Q: What does TM give for CdIn₄Sb₄S (R3m)?
A: The heat of formation is -0.1 eV atom⁻¹.

Q: What does optB86b-vdW give for Ta₄Ru₃ (P6/mmm)?
A: The heat of formation is -0.1 eV atom⁻¹.